DFT results

| Compound | Symmetry | Case | Theory | Remark | Result |
|---|---|---|---|---|---|
| tungsten silicide (WSi2) | - | step edge parallel to [1-10] between (110) terraces, C11b type, unreconstructed surface, single-layer step | PBEsol | the same calculation in r2SCAN+rVV10 missed its lab check; not converged with the slab's thickness or the k-mesh; the unreconstructed terrace may be unstable against steps | formation energy per unit step length extrapolated to the non-interacting step limit from terrace widths between 7.8 and 15.6 Å -18.5 meV/Å |
| Ni | Fm-3m | B-steps, running along a close-packed direction with triangular microfacets, on the (111) surface, 1 ML high, unreconstructed | RPBE on rescaled PBEsol geometries | the same calculation in r2SCAN+rVV10 missed its lab check | formation energy per unit step length extrapolated to the non-interacting step limit from terrace widths between 4.9 and 13.4 Å 130.5 meV/Å |